Relaxed structures from a DFT study of the etch step *RuCl + *Cl → RuCl2(g) (the Ru is an adatom, and takes Cl from the terrace) on Ru(10-10) with 1.1 Cl per nm² on its terrace

They can include metastable forms and reference structures, such as a clean host or a free molecule. Learned potentials proposed many of the starting structures, and made any amorphous part.

A slab (Cl2Ru65), relaxed in r2SCAN+rVV10 with the first 32 atoms held:
67
Lattice="10.788 0 0 -5.394 8.5036 0 0 0 25" pbc="T T F"
Ru 0 1.063 6
Ru 2.697 1.063 6
Ru 5.394 1.063 6
Ru 8.091 1.063 6
Ru -2.697 5.315 6
Ru 0 5.315 6
Ru 2.697 5.315 6
Ru 5.394 5.315 6
Ru -1.349 3.189 6.779
Ru 1.349 3.189 6.779
Ru 4.046 3.189 6.779
Ru 6.743 3.189 6.779
Ru -4.045 7.441 6.779
Ru -1.348 7.441 6.779
Ru 1.349 7.441 6.779
Ru 4.046 7.441 6.779
Ru 1.349 1.063 8.336
Ru 4.045 1.063 8.336
Ru 6.743 1.063 8.336
Ru 9.44 1.063 8.336
Ru -1.349 5.315 8.336
Ru 1.349 5.315 8.336
Ru 4.046 5.315 8.336
Ru 6.743 5.315 8.336
Ru 0 3.189 9.114
Ru 2.697 3.189 9.114
Ru 5.394 3.189 9.114
Ru 8.091 3.189 9.114
Ru -2.697 7.441 9.114
Ru 0 7.441 9.114
Ru 2.697 7.441 9.114
Ru 5.394 7.441 9.114
Ru -0.006 1.068 10.712
Ru 2.695 1.065 10.701
Ru 5.397 1.059 10.708
Ru 8.09 1.063 10.707
Ru -2.695 5.306 10.719
Ru -0.017 5.311 10.677
Ru 2.698 5.316 10.682
Ru 5.415 5.315 10.676
Ru 1.348 3.195 11.449
Ru -1.345 3.186 11.493
Ru 4.054 3.195 11.464
Ru 6.734 3.189 11.464
Ru -4.045 7.444 11.482
Ru -1.347 7.447 11.479
Ru 1.341 7.43 11.483
Ru 4.05 7.424 11.475
Ru 9.429 1.031 12.997
Ru 1.343 1.09 13.014
Ru 4.037 1.076 13.022
Ru 6.749 1.097 13
Ru -1.333 5.343 12.996
Ru 1.338 5.277 13.002
Ru 4.06 5.318 13.009
Ru 6.741 5.295 13.008
Ru 2.725 3.197 13.721
Ru 5.365 3.186 13.73
Ru 8.106 3.187 13.739
Ru -2.709 7.449 13.681
Ru 2.699 7.404 13.742
Ru 5.424 7.446 13.705
Ru 0.001 7.454 13.73
Ru -0.018 3.181 13.773
Ru 2.738 5.232 15.116
Cl -1.375 3.193 15.742
Cl 1.413 7.21 15.84

A slab (Cl2Ru65, net moment 1.6 μB), relaxed in r2SCAN+rVV10 with the first 32 atoms held:
67
Lattice="10.788 0 0 -5.394 8.5036 0 0 0 25" pbc="T T F"
Ru 0 1.063 6
Ru 2.697 1.063 6
Ru 5.394 1.063 6
Ru 8.091 1.063 6
Ru -2.697 5.315 6
Ru 0 5.315 6
Ru 2.697 5.315 6
Ru 5.394 5.315 6
Ru -1.349 3.189 6.779
Ru 1.349 3.189 6.779
Ru 4.046 3.189 6.779
Ru 6.743 3.189 6.779
Ru -4.045 7.441 6.779
Ru -1.348 7.441 6.779
Ru 1.349 7.441 6.779
Ru 4.046 7.441 6.779
Ru 1.349 1.063 8.336
Ru 4.045 1.063 8.336
Ru 6.743 1.063 8.336
Ru 9.44 1.063 8.336
Ru -1.349 5.315 8.336
Ru 1.349 5.315 8.336
Ru 4.046 5.315 8.336
Ru 6.743 5.315 8.336
Ru 0 3.189 9.114
Ru 2.697 3.189 9.114
Ru 5.394 3.189 9.114
Ru 8.091 3.189 9.114
Ru -2.697 7.441 9.114
Ru 0 7.441 9.114
Ru 2.697 7.441 9.114
Ru 5.394 7.441 9.114
Ru -0.004 1.067 10.708
Ru 2.697 1.067 10.701
Ru 5.397 1.059 10.705
Ru 8.091 1.062 10.703
Ru -2.694 5.308 10.716
Ru -0.015 5.311 10.677
Ru 2.696 5.317 10.682
Ru 5.414 5.315 10.675
Ru -1.345 3.186 11.49
Ru 1.348 3.196 11.45
Ru 4.055 3.199 11.467
Ru 6.734 3.19 11.462
Ru -4.045 7.444 11.481
Ru -1.347 7.447 11.477
Ru 1.341 7.43 11.481
Ru 4.051 7.424 11.476
Ru 9.432 1.032 12.992
Ru 1.347 1.09 13.009
Ru 4.041 1.072 13.013
Ru 6.749 1.089 12.992
Ru -1.335 5.34 12.989
Ru 1.33 5.281 13.001
Ru 4.057 5.319 13.016
Ru 6.738 5.296 13.004
Ru 2.724 3.189 13.717
Ru 5.369 3.186 13.726
Ru 8.105 3.19 13.738
Ru -2.711 7.443 13.684
Ru 2.697 7.419 13.742
Ru 5.425 7.444 13.709
Ru 0.002 7.453 13.734
Ru -0.015 3.179 13.77
Ru 2.714 5.237 15.128
Cl -1.373 3.205 15.744
Cl 1.4 7.255 15.843

A slab (Cl2Ru65), relaxed in r2SCAN+rVV10 with the first 32 atoms held:
67
Lattice="10.788 0 0 -5.394 8.5036 0 0 0 25" pbc="T T F"
Ru 0 1.063 6
Ru 2.697 1.063 6
Ru 5.394 1.063 6
Ru 8.091 1.063 6
Ru -2.697 5.315 6
Ru 0 5.315 6
Ru 2.697 5.315 6
Ru 5.394 5.315 6
Ru -1.349 3.189 6.779
Ru 1.349 3.189 6.779
Ru 4.046 3.189 6.779
Ru 6.743 3.189 6.779
Ru -4.045 7.441 6.779
Ru -1.348 7.441 6.779
Ru 1.349 7.441 6.779
Ru 4.046 7.441 6.779
Ru 1.349 1.063 8.336
Ru 4.045 1.063 8.336
Ru 6.743 1.063 8.336
Ru 9.44 1.063 8.336
Ru -1.349 5.315 8.336
Ru 1.349 5.315 8.336
Ru 4.046 5.315 8.336
Ru 6.743 5.315 8.336
Ru 0 3.189 9.114
Ru 2.697 3.189 9.114
Ru 5.394 3.189 9.114
Ru 8.091 3.189 9.114
Ru -2.697 7.441 9.114
Ru 0 7.441 9.114
Ru 2.697 7.441 9.114
Ru 5.394 7.441 9.114
Ru -0.003 1.051 10.711
Ru 2.696 1.059 10.701
Ru 5.395 1.057 10.707
Ru 8.09 1.056 10.706
Ru -2.696 5.326 10.719
Ru -0.02 5.319 10.68
Ru 2.7 5.316 10.681
Ru 5.412 5.323 10.674
Ru -1.347 3.185 11.475
Ru 1.34 3.196 11.453
Ru 4.056 3.194 11.456
Ru 6.742 3.187 11.47
Ru -4.047 7.443 11.498
Ru -1.337 7.443 11.478
Ru 1.342 7.428 11.49
Ru 4.042 7.426 11.473
Ru 9.436 1.033 13.013
Ru 1.352 1.093 12.995
Ru 4.032 1.061 13.016
Ru 6.744 1.078 13.005
Ru -1.339 5.332 13.008
Ru 1.338 5.295 13
Ru 4.062 5.333 13.012
Ru 6.734 5.292 12.996
Ru -0.008 3.183 13.698
Ru 2.71 3.204 13.708
Ru 5.386 3.184 13.711
Ru 8.098 3.186 13.676
Ru -2.715 7.45 13.739
Ru 0.017 7.455 13.747
Ru 2.682 7.409 13.755
Ru 5.429 7.451 13.773
Ru 2.739 5.205 15.115
Cl -4.018 7.452 15.753
Cl 1.429 7.2 15.855

A slab (Cl2Ru65), relaxed in r2SCAN+rVV10 with the first 32 atoms held:
67
Lattice="10.788 0 0 -5.394 8.5036 0 0 0 25" pbc="T T F"
Ru 0 1.063 6
Ru 2.697 1.063 6
Ru 5.394 1.063 6
Ru 8.091 1.063 6
Ru -2.697 5.315 6
Ru 0 5.315 6
Ru 2.697 5.315 6
Ru 5.394 5.315 6
Ru -1.349 3.189 6.779
Ru 1.349 3.189 6.779
Ru 4.046 3.189 6.779
Ru 6.743 3.189 6.779
Ru -4.045 7.441 6.779
Ru -1.348 7.441 6.779
Ru 1.349 7.441 6.779
Ru 4.046 7.441 6.779
Ru 1.349 1.063 8.336
Ru 4.045 1.063 8.336
Ru 6.743 1.063 8.336
Ru 9.44 1.063 8.336
Ru -1.349 5.315 8.336
Ru 1.349 5.315 8.336
Ru 4.046 5.315 8.336
Ru 6.743 5.315 8.336
Ru 0 3.189 9.114
Ru 2.697 3.189 9.114
Ru 5.394 3.189 9.114
Ru 8.091 3.189 9.114
Ru -2.697 7.441 9.114
Ru 0 7.441 9.114
Ru 2.697 7.441 9.114
Ru 5.394 7.441 9.114
Ru -0.003 1.053 10.707
Ru 2.696 1.059 10.701
Ru 5.395 1.057 10.704
Ru 8.092 1.056 10.705
Ru -2.695 5.325 10.716
Ru -0.018 5.318 10.68
Ru 2.699 5.318 10.681
Ru 5.411 5.322 10.675
Ru -1.347 3.186 11.473
Ru 1.339 3.198 11.453
Ru 4.057 3.196 11.457
Ru 6.741 3.187 11.467
Ru -4.047 7.444 11.497
Ru -1.338 7.443 11.479
Ru 1.342 7.429 11.489
Ru 4.047 7.427 11.475
Ru 9.438 1.039 13.008
Ru 1.35 1.092 12.991
Ru 4.038 1.062 13.009
Ru 6.742 1.076 12.997
Ru -1.344 5.329 13.002
Ru 1.333 5.296 12.997
Ru 4.058 5.332 13.009
Ru 6.735 5.292 12.99
Ru -0.003 3.188 13.705
Ru 2.706 3.192 13.7
Ru 5.382 3.185 13.715
Ru 8.095 3.188 13.682
Ru -2.718 7.444 13.74
Ru 0.017 7.451 13.748
Ru 2.682 7.419 13.752
Ru 5.427 7.45 13.77
Ru 2.729 5.213 15.133
Cl -4.017 7.429 15.756
Cl 1.426 7.255 15.857

A slab (Cl2Ru65), relaxed in r2SCAN+rVV10 with the first 32 atoms held:
67
Lattice="10.788 0 0 -5.394 8.5036 0 0 0 25" pbc="T T F"
Ru 0 1.063 6
Ru 2.697 1.063 6
Ru 5.394 1.063 6
Ru 8.091 1.063 6
Ru -2.697 5.315 6
Ru 0 5.315 6
Ru 2.697 5.315 6
Ru 5.394 5.315 6
Ru -1.349 3.189 6.779
Ru 1.349 3.189 6.779
Ru 4.046 3.189 6.779
Ru 6.743 3.189 6.779
Ru -4.045 7.441 6.779
Ru -1.348 7.441 6.779
Ru 1.349 7.441 6.779
Ru 4.046 7.441 6.779
Ru 1.349 1.063 8.336
Ru 4.045 1.063 8.336
Ru 6.743 1.063 8.336
Ru 9.44 1.063 8.336
Ru -1.349 5.315 8.336
Ru 1.349 5.315 8.336
Ru 4.046 5.315 8.336
Ru 6.743 5.315 8.336
Ru 0 3.189 9.114
Ru 2.697 3.189 9.114
Ru 5.394 3.189 9.114
Ru 8.091 3.189 9.114
Ru -2.697 7.441 9.114
Ru 0 7.441 9.114
Ru 2.697 7.441 9.114
Ru 5.394 7.441 9.114
Ru 0.003 1.075 10.711
Ru 2.698 1.069 10.706
Ru 5.393 1.069 10.707
Ru 8.092 1.067 10.702
Ru -2.698 5.304 10.719
Ru -0.018 5.307 10.673
Ru 2.694 5.313 10.681
Ru 5.414 5.31 10.68
Ru -1.347 3.186 11.498
Ru 1.352 3.203 11.473
Ru 4.052 3.201 11.49
Ru 6.731 3.187 11.479
Ru -4.047 7.444 11.475
Ru -1.348 7.443 11.47
Ru 1.338 7.435 11.456
Ru 4.054 7.433 11.453
Ru 4.044 1.047 13.005
Ru 9.435 1.033 12.996
Ru 1.352 1.092 13.013
Ru 6.755 1.064 13.017
Ru -1.34 5.337 12.996
Ru 1.332 5.296 13.011
Ru 4.056 5.334 13.001
Ru 6.733 5.297 13.008
Ru 5.377 3.175 13.746
Ru 8.11 3.18 13.74
Ru -2.704 7.444 13.677
Ru 0.009 7.445 13.712
Ru 2.684 7.426 13.709
Ru 5.403 7.447 13.698
Ru -0.035 3.179 13.773
Ru 2.711 3.221 13.755
Ru 2.653 5.423 15.116
Cl -1.374 3.175 15.753
Cl 3.964 3.431 15.856

A slab (Cl2Ru65), relaxed in r2SCAN+rVV10 with the first 32 atoms held:
67
Lattice="10.788 0 0 -5.394 8.5036 0 0 0 25" pbc="T T F"
Ru 0 1.063 6
Ru 2.697 1.063 6
Ru 5.394 1.063 6
Ru 8.091 1.063 6
Ru -2.697 5.315 6
Ru 0 5.315 6
Ru 2.697 5.315 6
Ru 5.394 5.315 6
Ru -1.349 3.189 6.779
Ru 1.349 3.189 6.779
Ru 4.046 3.189 6.779
Ru 6.743 3.189 6.779
Ru -4.045 7.441 6.779
Ru -1.348 7.441 6.779
Ru 1.349 7.441 6.779
Ru 4.046 7.441 6.779
Ru 1.349 1.063 8.336
Ru 4.045 1.063 8.336
Ru 6.743 1.063 8.336
Ru 9.44 1.063 8.336
Ru -1.349 5.315 8.336
Ru 1.349 5.315 8.336
Ru 4.046 5.315 8.336
Ru 6.743 5.315 8.336
Ru 0 3.189 9.114
Ru 2.697 3.189 9.114
Ru 5.394 3.189 9.114
Ru 8.091 3.189 9.114
Ru -2.697 7.441 9.114
Ru 0 7.441 9.114
Ru 2.697 7.441 9.114
Ru 5.394 7.441 9.114
Ru 0.004 1.073 10.707
Ru 2.696 1.07 10.705
Ru 5.394 1.067 10.704
Ru 8.092 1.067 10.7
Ru -2.698 5.306 10.716
Ru -0.016 5.306 10.675
Ru 2.695 5.312 10.681
Ru 5.412 5.311 10.68
Ru -1.347 3.186 11.496
Ru 1.348 3.203 11.478
Ru 4.053 3.201 11.488
Ru 6.733 3.186 11.477
Ru -4.047 7.444 11.474
Ru -1.347 7.443 11.466
Ru 1.337 7.433 11.457
Ru 4.055 7.433 11.453
Ru 9.439 1.035 12.99
Ru 1.349 1.087 13.009
Ru 4.045 1.05 12.997
Ru 6.749 1.065 13.008
Ru -1.34 5.338 12.99
Ru 1.337 5.299 13.014
Ru 4.06 5.333 12.993
Ru 6.739 5.3 13.002
Ru 5.377 3.177 13.746
Ru 8.11 3.186 13.739
Ru -2.702 7.442 13.682
Ru 0.012 7.445 13.714
Ru 2.689 7.44 13.701
Ru 5.397 7.44 13.707
Ru -0.035 3.182 13.77
Ru 2.714 3.209 13.753
Ru 2.682 5.418 15.133
Cl -1.385 3.181 15.756
Cl 3.991 3.379 15.854

A slab (Cl2Ru65), relaxed in r2SCAN+rVV10 with the first 32 atoms held:
67
Lattice="10.788 0 0 -5.394 8.5036 0 0 0 22.5" pbc="T T F"
Ru 0 1.063 6
Ru 2.697 1.063 6
Ru 5.394 1.063 6
Ru 8.091 1.063 6
Ru -2.697 5.315 6
Ru 0 5.315 6
Ru 2.697 5.315 6
Ru 5.394 5.315 6
Ru -1.349 3.189 6.779
Ru 1.349 3.189 6.779
Ru 4.046 3.189 6.779
Ru 6.743 3.189 6.779
Ru -4.045 7.441 6.779
Ru -1.348 7.441 6.779
Ru 1.349 7.441 6.779
Ru 4.046 7.441 6.779
Ru 1.349 1.063 8.336
Ru 4.045 1.063 8.336
Ru 6.743 1.063 8.336
Ru 9.44 1.063 8.336
Ru -1.349 5.315 8.336
Ru 1.349 5.315 8.336
Ru 4.046 5.315 8.336
Ru 6.743 5.315 8.336
Ru 0 3.189 9.114
Ru 2.697 3.189 9.114
Ru 5.394 3.189 9.114
Ru 8.091 3.189 9.114
Ru -2.697 7.441 9.114
Ru 0 7.441 9.114
Ru 2.697 7.441 9.114
Ru 5.394 7.441 9.114
Ru 0.003 1.073 10.707
Ru 2.696 1.07 10.705
Ru 5.394 1.067 10.704
Ru 8.092 1.068 10.7
Ru -2.698 5.306 10.716
Ru -0.016 5.306 10.675
Ru 2.695 5.312 10.682
Ru 5.412 5.311 10.68
Ru -1.346 3.186 11.497
Ru 1.348 3.202 11.476
Ru 4.053 3.201 11.489
Ru 6.733 3.187 11.479
Ru -4.047 7.445 11.474
Ru -1.347 7.443 11.467
Ru 1.337 7.434 11.457
Ru 4.054 7.433 11.453
Ru 9.438 1.034 12.99
Ru 1.35 1.088 13.008
Ru 4.046 1.051 12.997
Ru 6.75 1.064 13.009
Ru -1.34 5.338 12.99
Ru 1.337 5.299 13.012
Ru 4.061 5.333 12.994
Ru 6.739 5.3 13.002
Ru 5.377 3.176 13.746
Ru 8.111 3.187 13.74
Ru -2.701 7.442 13.682
Ru 0.012 7.445 13.714
Ru 2.689 7.439 13.701
Ru 5.397 7.441 13.707
Ru -0.033 3.181 13.769
Ru 2.713 3.21 13.753
Ru 2.675 5.416 15.134
Cl -1.379 3.177 15.756
Cl 3.976 3.373 15.856

A slab (Cl2Ru65, net moment 0.1 μB), relaxed in r2SCAN+rVV10 with the first 32 atoms held:
67
Lattice="10.788 0 0 -5.394 8.5036 0 0 0 22.5" pbc="T T F"
Ru 0 1.063 6
Ru 2.697 1.063 6
Ru 5.394 1.063 6
Ru 8.091 1.063 6
Ru -2.697 5.315 6
Ru 0 5.315 6
Ru 2.697 5.315 6
Ru 5.394 5.315 6
Ru -1.349 3.189 6.779
Ru 1.349 3.189 6.779
Ru 4.046 3.189 6.779
Ru 6.743 3.189 6.779
Ru -4.045 7.441 6.779
Ru -1.348 7.441 6.779
Ru 1.349 7.441 6.779
Ru 4.046 7.441 6.779
Ru 1.349 1.063 8.336
Ru 4.045 1.063 8.336
Ru 6.743 1.063 8.336
Ru 9.44 1.063 8.336
Ru -1.349 5.315 8.336
Ru 1.349 5.315 8.336
Ru 4.046 5.315 8.336
Ru 6.743 5.315 8.336
Ru 0 3.189 9.114
Ru 2.697 3.189 9.114
Ru 5.394 3.189 9.114
Ru 8.091 3.189 9.114
Ru -2.697 7.441 9.114
Ru 0 7.441 9.114
Ru 2.697 7.441 9.114
Ru 5.394 7.441 9.114
Ru 0 1.063 10.707
Ru 2.697 1.068 10.701
Ru 5.394 1.063 10.702
Ru 8.091 1.058 10.701
Ru -2.697 5.315 10.713
Ru -0.014 5.316 10.681
Ru 2.697 5.315 10.689
Ru 5.407 5.314 10.682
Ru -1.345 3.188 11.478
Ru 1.342 3.198 11.475
Ru 4.054 3.199 11.473
Ru 6.741 3.191 11.474
Ru -4.048 7.442 11.478
Ru -1.347 7.439 11.474
Ru 1.34 7.43 11.473
Ru 4.052 7.431 11.475
Ru 4.047 1.048 12.99
Ru 1.35 1.068 13.008
Ru 6.741 1.078 12.991
Ru 9.438 1.057 13.009
Ru -1.338 5.321 13.006
Ru 1.348 5.293 13.007
Ru 4.046 5.336 13.008
Ru 6.731 5.308 13.006
Ru -0.021 3.187 13.715
Ru 2.696 3.187 13.732
Ru 5.402 3.173 13.738
Ru 8.101 3.189 13.69
Ru -2.707 7.441 13.69
Ru 2.698 7.443 13.733
Ru 5.416 7.442 13.715
Ru -0.008 7.456 13.738
Ru 2.696 5.314 15.178
Cl 3.993 3.358 15.838
Cl 1.401 7.27 15.837

A slab (Cl2Ru65, net moment 0.1 μB), relaxed in r2SCAN+rVV10 with the first 32 atoms held:
67
Lattice="10.788 0 0 -5.394 8.5036 0 0 0 22.5" pbc="T T F"
Ru 0 1.063 6
Ru 2.697 1.063 6
Ru 5.394 1.063 6
Ru 8.091 1.063 6
Ru -2.697 5.315 6
Ru 0 5.315 6
Ru 2.697 5.315 6
Ru 5.394 5.315 6
Ru -1.349 3.189 6.779
Ru 1.349 3.189 6.779
Ru 4.046 3.189 6.779
Ru 6.743 3.189 6.779
Ru -4.045 7.441 6.779
Ru -1.348 7.441 6.779
Ru 1.349 7.441 6.779
Ru 4.046 7.441 6.779
Ru 1.349 1.063 8.336
Ru 4.045 1.063 8.336
Ru 6.743 1.063 8.336
Ru 9.44 1.063 8.336
Ru -1.349 5.315 8.336
Ru 1.349 5.315 8.336
Ru 4.046 5.315 8.336
Ru 6.743 5.315 8.336
Ru 0 3.189 9.114
Ru 2.697 3.189 9.114
Ru 5.394 3.189 9.114
Ru 8.091 3.189 9.114
Ru -2.697 7.441 9.114
Ru 0 7.441 9.114
Ru 2.697 7.441 9.114
Ru 5.394 7.441 9.114
Ru 0 1.063 10.702
Ru 2.697 1.068 10.701
Ru 5.394 1.063 10.707
Ru 8.091 1.058 10.701
Ru -2.697 5.315 10.713
Ru -0.014 5.314 10.681
Ru 2.697 5.315 10.689
Ru 5.407 5.316 10.681
Ru -1.347 3.191 11.474
Ru 1.341 3.199 11.473
Ru 4.052 3.198 11.474
Ru 6.739 3.188 11.478
Ru -4.047 7.439 11.474
Ru -1.345 7.441 11.478
Ru 1.342 7.431 11.474
Ru 4.053 7.43 11.473
Ru 1.347 1.047 12.991
Ru 4.044 1.068 13.008
Ru 6.744 1.057 13.008
Ru 9.441 1.078 12.991
Ru -1.338 5.309 13.006
Ru 1.348 5.336 13.007
Ru 4.046 5.293 13.007
Ru 6.731 5.321 13.006
Ru -0.009 3.173 13.738
Ru 2.698 3.187 13.733
Ru 5.416 3.187 13.715
Ru 8.081 3.189 13.689
Ru -2.687 7.44 13.689
Ru -0.022 7.443 13.715
Ru 2.695 7.443 13.733
Ru 5.403 7.458 13.738
Ru 2.696 5.315 15.178
Cl 1.403 3.357 15.838
Cl 3.992 7.271 15.838

A slab (Cl2Ru65, net moment 2.2 μB), relaxed in r2SCAN+rVV10 with the first 32 atoms held:
67
Lattice="10.788 0 0 -5.394 8.5036 0 0 0 22.5" pbc="T T F"
Ru 0 1.063 6
Ru 2.697 1.063 6
Ru 5.394 1.063 6
Ru 8.091 1.063 6
Ru -2.697 5.315 6
Ru 0 5.315 6
Ru 2.697 5.315 6
Ru 5.394 5.315 6
Ru -1.349 3.189 6.779
Ru 1.349 3.189 6.779
Ru 4.046 3.189 6.779
Ru 6.743 3.189 6.779
Ru -4.045 7.441 6.779
Ru -1.348 7.441 6.779
Ru 1.349 7.441 6.779
Ru 4.046 7.441 6.779
Ru 1.349 1.063 8.336
Ru 4.045 1.063 8.336
Ru 6.743 1.063 8.336
Ru 9.44 1.063 8.336
Ru -1.349 5.315 8.336
Ru 1.349 5.315 8.336
Ru 4.046 5.315 8.336
Ru 6.743 5.315 8.336
Ru 0 3.189 9.114
Ru 2.697 3.189 9.114
Ru 5.394 3.189 9.114
Ru 8.091 3.189 9.114
Ru -2.697 7.441 9.114
Ru 0 7.441 9.114
Ru 2.697 7.441 9.114
Ru 5.394 7.441 9.114
Ru 0 1.068 10.702
Ru 2.698 1.066 10.705
Ru 5.394 1.057 10.702
Ru 8.092 1.06 10.705
Ru -2.713 5.315 10.673
Ru 0.001 5.314 10.688
Ru 2.71 5.315 10.679
Ru 5.39 5.314 10.714
Ru -1.357 3.2 11.473
Ru 1.356 3.196 11.476
Ru 4.042 3.188 11.478
Ru 6.744 3.192 11.474
Ru -4.044 7.437 11.475
Ru -1.357 7.429 11.473
Ru 1.356 7.434 11.476
Ru 4.042 7.442 11.479
Ru 1.349 1.044 12.992
Ru 4.05 1.056 13.006
Ru 6.743 1.082 12.992
Ru 9.444 1.07 13.006
Ru -1.347 5.314 13.019
Ru 1.361 5.314 12.995
Ru 4.028 5.315 13
Ru 6.755 5.315 13.007
Ru -0.013 3.182 13.74
Ru 2.701 3.171 13.739
Ru 5.401 3.194 13.689
Ru 8.069 3.185 13.719
Ru -2.719 7.445 13.718
Ru -0.014 7.446 13.74
Ru 5.402 7.435 13.689
Ru 2.701 7.459 13.739
Ru -0.036 5.314 15.141
Cl 1.277 3.298 15.837
Cl 1.277 7.332 15.836
